Computed values

rhombohedral Br$_2$CsIn in R$\bar{3}$m | PET-MAD-S 1.6 (machine-learned potential) | volume: 41.8 Å³ per atom
RuIr3 in Pmmm | r2SCAN | volume: 14.0 Å³ per atom
tetragonal Cd$_4$Se$_5$Sn in I$\bar{4}$ | MACE-MPA-0 (machine-learned potential) | volume: 32.0 Å³ per atom
Ni5Al3 in Im-3m | PBEsol | volume: 11.3 Å³ per atom